Q: What does r2SCAN+SOC give for Sb substituting for Te in Pd7SnP2Te2 (I4/mmm) (1 in 4) (remark: doubtful: the average over energy may be far from the value at the Fermi level itself, and can even change the other way)?
A: The density of electronic states g(E) within roughly 0.4 eV on either side of the Fermi level is 0.376 states/eV per atom.

Q: What does DFT-r2SCAN give for a neutral Pt vacancy in IrPt3Sb8 (R-3) (24-atom cell)?
A: The density of electronic states g(E) within roughly 0.4 eV on either side of the Fermi level is 0.380 states/eV per atom.

Q: What does OFR2 give for Al-site Mg (Mg_Al) in L10 titanium aluminide (25% Mg)?
A: The density of electronic states g(E) within roughly 0.4 eV on either side of the Fermi level is 0.933 states/eV per atom.

Task: estimate the DFT-r2SCAN result for Sr2PtPd3Si4 (C222).
Answer: density of electronic states g(E) within roughly 0.4 eV on either side of the Fermi level 0.444 states/eV per atom

Q: What does r2SCAN+D3(BJ)+SOC give for a neutral interstitial H atom (H_i) in Hf3Cu4Si4 (C2/m) (33-atom cell)?
A: The density of electronic states g(E) within roughly 0.4 eV on either side of the Fermi level is 0.357 states/eV per atom.

Task: estimate the DFT-r2SCAN result for a neutral Zr-on-Sn antisite defect (Zr_Sn) in Zr6RhSn (Pm-3) (32-atom cell).
Answer: density of electronic states g(E) within roughly 0.4 eV on either side of the Fermi level 1.145 states/eV per atom

Q: What does DFT-PBEsol give for Ti-site Hf (Hf_Ti) (next to 4 Ir, 4 Rh and 4 Ti) in Ti3IrRh2 (P4/mmm) (1 in 12)?
A: The density of electronic states g(E) within roughly 0.4 eV on either side of the Fermi level is 1.024 states/eV per atom.

Q: What does DFT-r2SCAN give for As-site P (P_As) in Hf4IrAs (P4/mcc) (1 in 4)?
A: The density of electronic states g(E) within roughly 0.4 eV on either side of the Fermi level is 0.782 states/eV per atom.

Task: estimate the DFT-r2SCAN result for Ba2CaTaO6 (C2/m).
Answer: density of electronic states g(E) within roughly 0.4 eV on either side of the Fermi level 0.860 states/eV per atom

Task: estimate the r2SCAN-L result for Ru3CoAl4 (P4/mmm).
Answer: density of electronic states g(E) within roughly 0.4 eV on either side of the Fermi level 0.696 states/eV per atom

Q: What does DFT-r2SCAN give for Pt-site Ga (Ga_Pt) in PdPtSn (P-62m) (1 in 9)?
A: The density of electronic states g(E) within roughly 0.4 eV on either side of the Fermi level is 0.265 states/eV per atom.

Q: What does DFT-PBEsol give for Ti-site Nb (Nb_Ti) in Ti2MoGe6 (C222) (1 in 8)?
A: The density of electronic states g(E) within roughly 0.4 eV on either side of the Fermi level is 0.368 states/eV per atom.

Task: estimate the DFT-r2SCAN result for RbWBr6 (R-3m) (remark: doubtful: a missing or small moment may come from starting with too little spin, or none).
Answer: density of electronic states g(E) within roughly 0.4 eV on either side of the Fermi level 0.865 states/eV per atom

Q: What does DFT-r2SCAN give for Ca-site Ta (Ta_Ca) (11-fold site) in Ca2CuGe2 (C2/m) (1 in 12)?
A: The density of electronic states g(E) within roughly 0.4 eV on either side of the Fermi level is 0.292 states/eV per atom.

Task: estimate the optB86b-vdW result for Ni-site Al (Al_Ni) (14-fold site) in Ni2Ge (dinickel germanide) (P63/mmc) (4.17% Al).
Answer: density of electronic states g(E) within roughly 0.4 eV on either side of the Fermi level 0.538 states/eV per atom

Q: What does r2SCAN+D3(BJ) give for a neutral Se-on-S antisite defect (Se_S) (site 3 of 7) in TaMo3S7Se (P3m1) (48-atom cell)?
A: The density of electronic states g(E) within roughly 0.4 eV on either side of the Fermi level is 0.182 states/eV per atom.

Q: What does r2SCAN+SOC give for a neutral Au vacancy defect (v_Au) (12-fold site) in Au3Al2 (R-3m) (35-atom cell)?
A: The density of electronic states g(E) within roughly 0.4 eV on either side of the Fermi level is 0.306 states/eV per atom.

Q: What does r2SCAN+SOC give for Sc4AsTe4 (I4/m)?
A: The density of electronic states g(E) within roughly 0.4 eV on either side of the Fermi level is 0.418 states/eV per atom.

Q: What does DFT-PBEsol give for Cu-site Pb (Pb_Cu) (6-fold site) in BaCu4P2 (R-3m) (1 in 16)?
A: The density of electronic states g(E) within roughly 0.4 eV on either side of the Fermi level is 0.262 states/eV per atom.

Task: estimate the r2SCAN+SOC result for W-site Nb (Nb_W) (next to 1 Ge and 9 Si) in ordered W0.75Mo0.25Ge0.25Si1.75 (Imm2) (1 in 9).
Answer: density of electronic states g(E) within roughly 0.4 eV on either side of the Fermi level 0.172 states/eV per atom

Q: What does DFT-PBEsol give for Zr4FeNiAs2 (Pm)?
A: The density of electronic states g(E) within roughly 0.4 eV on either side of the Fermi level is 0.808 states/eV per atom.

Task: estimate the DFT-PBEsol result for Co substituting for Ir (next to 2 In and 10 Ir) in Ir8In (I4/mmm) (1 in 24).
Answer: density of electronic states g(E) within roughly 0.4 eV on either side of the Fermi level 1.147 states/eV per atom, spin polarization around the Fermi energy -1.53 %, total spin moment ms of the cell 1.547 μ_B and highest spin magnetic moment among all atomic sites 1.314 μ_B

Task: estimate the BEEF-vdW result for vanadium-site Ag (Ag_V) in 1T-vanadium disulfide (P-3m1) (1 in 9).
Answer: density of electronic states g(E) within roughly 0.4 eV on either side of the Fermi level 0.651 states/eV per atom, spin polarization around the Fermi energy 29.02 %, total spin moment ms of the cell 6.042 μ_B and highest spin magnetic moment among all atomic sites 0.965 μ_B

Task: estimate the MS-PBEl result for In-site Sn (Sn_In) (8-fold site) in ordered In0.5Al0.5As (Amm2) (1 in 12).
Answer: density of electronic states g(E) within roughly 0.4 eV on either side of the Fermi level 0.335 states/eV per atom